DFT results

CdZn₂O₃ (Cc, no. 9), O-site N (N(O)) (site 1 of 3), 1 of 18 replaced; PBEsol; net spin moment of the cell: 1 μB; largest spin moment on one atom: 0.332 μB
Sc₅InN₆ (Pmmm, no. 47), neutral N self-interstitial (Nᵢ), 48-atom cell, μ_i = μ_i(pure element); r2SCAN; formation energy: 3.78 eV